Ca2 Ge1 O6 V1 in P4/mmm, tetragonal by PBE → electronic DOS in a window of about ±0.2 eV centered on the Fermi energy 0.197 states/eV per atom, degree of spin polarisation around EF 87.16 %, highest spin moment of any atom 1.073 μB
Ag2 Br1 I1 in P4/mmm, tetragonal by LDA (remark: doubtful) → electronic DOS in a window of about ±0.2 eV centered on the Fermi energy 0.070 states/eV per atom
Cd1 Sn1 Te2 in P4mm, tetragonal by PBE → electronic DOS in a window of about ±0.2 eV centered on the Fermi energy 0.388 states/eV per atom
Hf1 Si4 Ti3 in Pm, monoclinic, -1% (001) biaxial strain by optB86b-vdW → electronic DOS in a window of about ±0.2 eV centered on the Fermi energy 0.301 states/eV per atom
Al2 Co1 Rh1 in P4/mmm, tetragonal, uniaxial strain ∥ [100]: -0.75% by PBEsol → electronic DOS in a window of about ±0.2 eV centered on the Fermi energy 0.378 states/eV per atom, mean carrier speed at the Fermi energy 3.722 10⁵ m/s
Au1 In1 Si1 in I4mm, tetragonal by rev-vdW-DF2 → electronic DOS in a window of about ±0.2 eV centered on the Fermi energy 0.459 states/eV per atom, mean carrier speed at the Fermi energy 9.463 10⁵ m/s
ω-Ta by PBE → electronic DOS in a window of about ±0.2 eV centered on the Fermi energy 1.024 states/eV per atom, mean carrier speed at the Fermi energy 4.530 10⁵ m/s
Ti2PtNiSi4 in Pm, +1% biaxial strain in the (010) plane by PW91 → electronic DOS in a window of about ±0.2 eV centered on the Fermi energy 0.602 states/eV per atom
La1 Pd2 in P6/mmm, hexagonal, -2% (0001) biaxial strain by PBEsol → electronic DOS in a window of about ±0.2 eV centered on the Fermi energy 0.679 states/eV per atom, mean carrier speed at the Fermi energy 3.910 10⁵ m/s, average in-plane stress (σxx + σyy)/2 (tensile > 0) -4.136 GPa
Ga3AlN3P in P3m1, +1.5% biaxial strain in the (0001) plane by PBE → electronic DOS in a window of about ±0.2 eV centered on the Fermi energy 0.060 states/eV per atom, strain energy per atom 4.966 meV atom⁻¹, average in-plane stress (σxx + σyy)/2 (tensile > 0) 3.778 GPa
C1 O1 Zr2 in R-3m, rhombohedral by PBE → electronic DOS in a window of about ±0.2 eV centered on the Fermi energy 0.302 states/eV per atom, mean carrier speed at the Fermi energy 6.571 10⁵ m/s
PtTe in R-3m by WC → electronic DOS in a window of about ±0.2 eV centered on the Fermi energy 0.461 states/eV per atom, mean carrier speed at the Fermi energy 8.222 10⁵ m/s
Ga in Cmce, orthorhombic, uniaxial strain ∥ [010]: -1.6% by PBEsol → electronic DOS in a window of about ±0.2 eV centered on the Fermi energy 0.222 states/eV per atom, strain energy per atom 1.756 meV atom⁻¹, uniaxial tensile stress (negative in compression) -1.673 GPa
theta-TaN in P-6m2, hexagonal by TPSS → electronic DOS in a window of about ±0.2 eV centered on the Fermi energy 0.034 states/eV per atom
Al3 Rh1 in P4/mmm, tetragonal by PBE → electronic DOS in a window of about ±0.2 eV centered on the Fermi energy 0.404 states/eV per atom, mean carrier speed at the Fermi energy 7.337 10⁵ m/s
Mo1 Re1 S2 Se2 in P3m1, trigonal by optB86b-vdW → electronic DOS in a window of about ±0.2 eV centered on the Fermi energy 0.483 states/eV per atom